compound & symmetry & system & theory & result \\
\hline
cubic TiS2 & Fd-3m & biaxially strained by -2.25% in the (110) plane, cell otherwise fixed & r2SCAN & mean NN distance 2.406 Å; smallest first-neighbour distance of titanium 2.404 Å; first-shell Ti bond distance (max.) 2.418 Å \\
orthorhombic TiCoZn & Cmcm & same cell size and shape as ZrCoZn & r2SCAN & mean NN distance 2.552 Å; mean bond length between the Ti site and its 15 nearest neighbours 2.968 Å \\